Calculated properties

crystal & space group & system & method & remark & average DOS within approximately ±0.2 eV of the Fermi level [states/eV per atom] \\
\hline
MgAu6In & P-6m2 & - & hybrid DFT (HSE06) & doubtful & 0.282 \\
titanium ruthenium phosphide (TiRu$_2$P$_2$) & I4/mmm & fixed ScRu$_2$P$_2$ cell & DFT (LDA) & - & 0.556 \\